Calculated properties

[r2SCAN+rVV10] OH-covered a-InGaZnO4 with 6.9 OH nm⁻², reaction O-H* + O-SiH2(NEt2)* → (O)2SiH2* + HNEt2 (later ligand exchange; following O-H* + SiH2(NEt2)2 → O-SiH2(NEt2)* + HNEt2; the grafted Si is bonded to one O of the surface), slab model with a 1.16 nm² lateral cell (remark: this method missed its lab check on barriers; may be largely strain; one patch of a glass that a learned potential made): forward reaction barrier, Ea,fwd = 0.83 eV, reverse activation barrier measured from the adsorbed final state = 0.22 eV, energetic span δE, max(Ej − Ei) with state j after state i, desorption included = 1.61 eV